Computed values

orthorhombic Ca2Pd3 (space group No. 71) by DFT-PBEsol -> longitudinal wave speed cL in a polycrystal 4.326 km/s, polycrystalline transverse sound velocity 2.137 km/s, θD from the mean sound velocity 261.1 K
CdSnSe2 (space group P4/mmm) by DFT-r2SCAN -> longitudinal wave speed cL in a polycrystal 3.909 km/s, polycrystalline transverse sound velocity 2.118 km/s, θD from the mean sound velocity 240.6 K